Simulation summary

CaMg₃O₄ [Cmmm]
functional: r2SCAN0
calculated energy band gap: 7.27 eV

HgZn₇Ta₈O₂₈ [C2]
functional: r2SCANh
mean atomic volume: 13.6 Å3/atom

Zr₇Pd₃ [P4/mmm]
functional: r2SCAN
volumetric mass density: 7.84 g/cm3
energy relative to the most stable decomposition products: 6 meV/atom
atomisation energy per atom: 5.65 eV atom⁻¹
N(EF): 0.67 per eV per atom
experiment: Zr0.7Pd0.3 (alloy, amorphous): density = 7.86 g/cm³

HgBeSe₂ [I4̄2d]
functional: r2SCANh
calculated smallest valence-to-conduction band separation at the same k-point: 1.92 eV
calculated electronic band gap Eg with SOC included: 1.83 eV
volumetric mass density: 6.86 g/cm3
energy relative to the most stable decomposition products: 26 meV/atom

Zn₃Se₂S [Cmc2₁], (010) slab
functional: r2SCAN+rVV10
specific surface energy: 0.55 J/m2

AgZnGaTe3 [I-42d]
functional: the study of doping limits (r2SCAN+rVV10, against HSE06's band edges)
Fermi-level limit for hole doping, measured upward from the top of the valence band: 0.13 eV
n-type dopability limit below the conduction-band minimum (CBM): 0.62 eV

NbNi₂B₂ [Pmmn], (112) slab
functional: r2SCAN
specific surface energy: 2.47 J/m2

Sr3Al2N4 [Pnna]
functional: r2SCAN
shear modulus: 49 GPa
E-modulus: 126 GPa

ThSc₃Sb₄ [Cmmm], (201) slab
functional: r2SCAN+rVV10
electron work function: 3.86 eV

CuAlCr4S8 [F-43m]
functional: r2SCAN
mean atomic volume: 17.5 Å3/atom

Pd₂HfGa [P6₃/mmc], (112̄2) slab
functional: r2SCAN
specific surface energy: 1.81 J/m2

MgSb₄Te₇ [P3̄m1]
functional: optB86b-vdW
mean atomic volume: 31.7 Å3/atom

Sn₇SiO₁₆ [C2]
functional: r2SCANh
calculated energy band gap: 3.10 eV

Y8CN3 [R-3m]
functional: r2SCAN
maximum on-site magnetic moment: 0.16 μB
volume magnetization μ0M: 0.00 T
magnitude of the spin polarization at the Fermi level: 0.00 %
energy by which FM order is favored over the best competing order: -8 meV per magnetic atom

PbY₄N₃ [P6₃/mmc], (101̄3) slab
functional: r2SCAN
remark: perhaps lowered by a distortion
specific surface energy: 1.46 J/m2

Bi₂₄OsSb₇S₄₈ [P1]
functional: r2SCAN+rVV10
mean atomic volume: 26.1 Å3/atom